Calculated properties

## intermetallic V3Rh2Pt (P4/mmm, #123)
r2SCAN meta-GGA results
volume: 13.6 Å³/atom

## ordered Cs0.75K0.25I (Cmmm, #65)
GGA-PBEsol results
volume: 52.6 Å³/atom